[PBEsol] GaAlBN3 (Imm2): bulk modulus = 238 GPa
[r²SCAN] Al8CdCaO14 (C2) (remark: without LO-TO splitting): highest zone-center phonon frequency = 933 cm-1